Q: What does DFT (PBEsol) give for ordered Ba0.5Sr0.5LuSe3 (Cm) (cell parameters taken from BaSrSc2Se6) (remark: without LO-TO splitting)?
A: The highest zone-center phonon frequency is 223 cm-1.

Q: What does hybrid DFT (HSE06) give for Ag1 Cd1 Cu1 Sn1 Te4 (I-4) (cell parameters taken from AgCuZnSnTe4)?
A: The calculated smallest direct gap is 0.686 eV.

Q: What does r²SCAN+rVV10 give for ordered PbS0.5SeTe0.5 (P3m1)?
A: The volume is 31.2 Å³/atom.

Q: What does DFT (PBEsol) give for ordered Mg0.2Cd0.8Se (I-4)?
A: The mean electron effective mass is 0.09 m_e.

Q: What does DFT (PBEsol) give for Al3 Ru1 (P-3m1)?
A: The resistivity times mean free path, ρλ (along c) is 6.705 10⁻¹⁶ Ω m².

Task: estimate the DFT (r2SCAN) result for Ga2 Sr1 Te4 (I422) (remark: doubtful).
Answer: mean electronic relative permittivity 8.045 and long-wavelength refractive index (mean over directions) 2.836

Q: What does DFT (r2SCAN) give for In1 N1 Sc2 Zn1 (P4/mmm)?
A: The formation energy is -0.85 eV/atom.

Q: What does DFT (LDA) give for Ca6S5Se (C2/m) (at 2 GPa)?
A: The calculated band gap is 2.04 eV.

Task: estimate the SevenNet-l3i5 (machine-learned potential) result for Fe8B3C (P422).
Answer: lowest optical phonon at the zone centre (negative if imaginary) -281.7 cm⁻¹

Task: estimate the DFT (PBEsol) result for At1 S1 Sb1 (P21/m).
Answer: formation energy -0.36 eV/atom

Task: estimate the rVV10 result for Hf1 S4 V1 (P2/m).
Answer: lattice constant a 5.739 Å, lattice constant b 3.490 Å, lattice constant c 6.067 Å, density 4.887 g/cm³, mean distance to the nearest neighbour 2.448 Å and β of the conventional cell 90.07 °

Task: estimate the HSE06+D3 result for C4 Cu1 N3 (Ima2) (remark: doubtful: two programs disagree under rVV10).
Answer: lattice constant b 10.76 Å

Task: estimate the r²SCAN+rVV10 result for Al1 Ga5 P6 (P3m1).
Answer: volume 20.1 Å³/atom

Task: estimate the r²SCAN+D3(BJ) result for Ag1 Cu2 Pt1 (I4/mmm).
Answer: calculated band gap 0.00 eV

Q: What does optB88-vdW give for Bi1 F6 Hg1 Li1 (P3)?
A: The volume is 12.8 Å³/atom.

Q: What does DFT (PBEsol) give for Ni1 P1 Zn1 (P4/nmm)?
A: The volume is 12.8 Å³/atom.

Task: estimate the hybrid DFT (HSE06) result for HgZn4S5 (I-4m2).
Answer: lowest optical phonon at the zone centre (negative if imaginary) 33.40 cm⁻¹

Q: What does DFT (r2SCAN) give for Br2 Cd1 Cl2 Rb2 (I4/mmm)?
A: The volume is 33.4 Å³/atom.

Q: What does DFT (r2SCAN) give for As1 B2 K6 P3 (P1)?
A: The lattice constant a is 6.472 Å, the lattice constant b is 6.490 Å, the lattice constant c is 9.063 Å, the density is 1.989 g/cm³, the mean distance to the nearest neighbour is 2.462 Å and the mean distance from P to its nearest neighbour is 1.768 Å.

Q: What does GFN1-xTB (tight binding) give for δ-titanium mononitride (+1% (001) biaxial strain)?
A: The energy relative to the unstrained cell is 2.542 meV/atom and the mean in-plane stress, positive in tension is 3.678 GPa.

Q: What does rVV10 give for FeGa2O4 (P-3m1)?
A: The bulk modulus is 97 GPa.

Task: estimate the DFT (PBEsol) result for Pt1 Ta7 (I4/mmm).
Answer: lowest optical phonon at the zone centre (negative if imaginary) 104.9 cm⁻¹

Q: What does optB88-vdW give for L12 AgCu3 (Pm-3m)?
A: The bulk modulus is 115 GPa.

Q: What does DFT (r2SCAN) give for KTl2TaO4 (Cm)?
A: The lowest optical phonon at the zone centre (negative if imaginary) is 25.34 cm⁻¹.